DFT results

r²SCAN+U run on CaNi(SO4)2 (C2/m) finished: energy separation to the next valence band of the same spin = 0.06 eV
r²SCAN+U run on Mg2 Mn3 O7 (P-1) finished: energy separation to the next valence band of the same spin = 0.09 eV